According to r2SCAN+rVV10, Ca2Cs3I7 [I4/mmm, no. 139] has an electrons per atom (filled shells, Cs 5p) of 6.0, a band centre from the valence band top (filled shells, Cs 5p) of -7.37 eV, an electrons per atom (filled shells, I 5p) of 5.7 and a band centre from the valence band top (filled shells, I 5p) of -1.08 eV.
According to r²SCAN, Ag3C6K2N6Na [P-31m, no. 162] has an electrons per atom (filled shells, N 2p) of 3.6 and a band centre from the valence band top (filled shells, N 2p) of -3.09 eV.
According to r²SCAN, Pd4Si2Sr [P42/mnm, no. 136] has an electrons per atom (filled shells, Pd 4d) of 9.3, a band centre from the Fermi level (filled shells, Pd 4d) of -3.44 eV, an electrons per atom (filled shells, Si 3p) of 2.9 and a band centre from the Fermi level (filled shells, Si 3p) of -3.62 eV.
At the r²SCAN level, H12Rh2Yb3 [P-3m1, no. 164] shows an electrons per atom (filled shells, H 1s) of 1.1 and a band centre from the valence band top (filled shells, H 1s) of -5.56 eV.
At the r²SCAN level, Au2Ca8Pd3 [Cmmm, no. 65] shows an electrons per atom (filled shells, Pd 4d) of 9.7, a band centre from the Fermi level (filled shells, Pd 4d) of -2.98 eV, an electrons per atom (filled shells, Au 5d) of 9.9 and a band centre from the Fermi level (filled shells, Au 5d) of -4.97 eV.
At the r²SCAN level, Cr6Ge6Hf [Amm2, no. 38] shows an electrons per atom (filled shells, Hf 5d) of 3.1, a band centre from the Fermi level (filled shells, Hf 5d) of -2.87 eV, an electrons per atom (filled shells, Cr 3d) of 5.1, a band centre from the Fermi level (filled shells, Cr 3d) of -2.42 eV, an electrons per atom (filled shells, Ge 4s) of 1.4 and a band centre from the Fermi level (filled shells, Ge 4s) of -9.20 eV.
At the r2SCAN+rVV10 level, At2Ce2Pb [P-3m1, no. 164] shows an electrons per atom (filled shells, Ce 5d) of 1.8, a band centre from the valence band top (filled shells, Ce 5d) of -1.92 eV, an electrons per atom (filled shells, Ce 4f) of 1.2, a band centre from the valence band top (filled shells, Ce 4f) of -0.08 eV, an electrons per atom (filled shells, Pb 6s) of 1.5 and a band centre from the valence band top (filled shells, Pb 6s) of -7.71 eV.
According to r²SCAN, PtGeSi [P21/c] has an electrons per atom (filled shells, Pt 5d) of 8.9, a band centre from the Fermi level (filled shells, Pt 5d) of -4.26 eV, an electrons per atom (filled shells, Ge 4s) of 1.5, a band centre from the Fermi level (filled shells, Ge 4s) of -8.18 eV, an electrons per atom (filled shells, Ge 4p) of 2.6 and a band centre from the Fermi level (filled shells, Ge 4p) of -3.21 eV.
According to r2SCAN+U, O3VZn [P-1, no. 2] has an electrons per atom (filled shells, Zn 3d) of 9.9, a band centre from the valence band top (filled shells, Zn 3d) of -6.07 eV, an electrons per atom (filled shells, V 3d) of 3.0, a band centre from the valence band top (filled shells, V 3d) of -3.69 eV, an electrons per atom (filled shells, O 2p) of 5.0 and a band centre from the valence band top (filled shells, O 2p) of -4.18 eV.
According to r2SCAN+rVV10, Ba3Te4Y [Cmmm, no. 65] has an electrons per atom (filled shells, Ba 5p) of 6.0, a band centre from the Fermi level (filled shells, Ba 5p) of -14.63 eV, an electrons per atom (filled shells, Y 4d) of 2.0, an electrons per atom (filled shells, Te 5s) of 1.8, a band centre from the Fermi level (filled shells, Te 5s) of -11.82 eV and an electrons per atom (filled shells, Te 5p) of 5.2.
According to r2SCAN+U, Fe2O7V2 [C2/m, no. 12] has an electrons per atom (filled shells, Fe 3d) of 6.1, a band centre from the valence band top (filled shells, Fe 3d) of -3.66 eV, an electrons per atom (filled shells, V 3d) of 2.9, a band centre from the valence band top (filled shells, V 3d) of -5.30 eV, an electrons per atom (filled shells, O 2p) of 4.9 and a band centre from the valence band top (filled shells, O 2p) of -4.43 eV.
According to r²SCAN, AgAlAuPd [P4mm, no. 99] has an electrons per atom (filled shells, Pd 4d) of 9.4, a band centre from the Fermi level (filled shells, Pd 4d) of -3.49 eV, an electrons per atom (filled shells, Ag 4d) of 9.9, a band centre from the Fermi level (filled shells, Ag 4d) of -4.53 eV, an electrons per atom (filled shells, Au 5d) of 9.7 and a band centre from the Fermi level (filled shells, Au 5d) of -5.28 eV.
According to r²SCAN, Ag3Cl2F3 [Cm, no. 8] has an electrons per atom (filled shells, Ag 4d) of 9.6, a band centre from the Fermi level (filled shells, Ag 4d) of -2.68 eV, an electrons per atom (filled shells, Cl 3p) of 5.4, a band centre from the Fermi level (filled shells, Cl 3p) of -3.25 eV, an electrons per atom (filled shells, F 2p) of 5.7 and a band centre from the Fermi level (filled shells, F 2p) of -3.68 eV.
According to r2SCAN+U, AlCoO8W2 [P-1, no. 2] has an electrons per atom (filled shells, O 2p) of 5.0 and a band centre from the valence band top (filled shells, O 2p) of -4.99 eV.
According to r2SCAN+U, Cr3NbO24P6 [R3, no. 146] has an electrons per atom (filled shells, O 2p) of 4.9 and a band centre from the valence band top (filled shells, O 2p) of -3.39 eV.
According to r²SCAN, Ga2La3Ni [Pnma, no. 62] has an electrons per atom (filled shells, La 5d) of 2.2, a band centre from the Fermi level (filled shells, La 5d) of -1.58 eV, an electrons per atom (filled shells, La 4f) of 0.1, a band centre from the Fermi level (filled shells, La 4f) of -1.06 eV, an electrons per atom (filled shells, Ni 3d) of 8.8 and a band centre from the Fermi level (filled shells, Ni 3d) of -1.87 eV.